Simulation summary

formula  case  theory  remark  Kr Bader charge [e]  largest single-atom displacement of the glass network [Å]  distortion energy of the glass matrix [eV]
GeSe2 in non-crystalline form  one Kr atom, saddle point at a single cell's diffusion bottleneck, whose center is 2 Å from the closest atom of the guest-free glass, closest contact d(Kr–Se) = 3.25 Å  r2SCAN+rVV10  a learned potential made the glass; one of the path's saddles is unconfirmed, so the barrier may be too low  -0.02  1.27  0.73
TiSi2O6 in non-crystalline form  one Kr atom, at rest in the lowest-energy site of one cell, centered 3.21 Å from the nearest atom of the pristine glass, shortest contact Kr–O 3.25 Å  r2SCAN+rVV10  a learned potential made the glass  0.02  0.04  0.00
amorphous HfAl2O5  one Kr atom, at one cell's bottleneck, in a ring of 4 Al, 1 Hf and 5 O atoms, centred 1 Å from the nearest atom of the undisturbed glass, closest contact Kr to O 2.55 Å, at the transition state  r2SCAN+rVV10  a learned potential made the glass; bonds of the glass change; one of the path's saddles is unconfirmed, so the barrier may be too low; a lower path may be missing  -0.04  1.61  3.66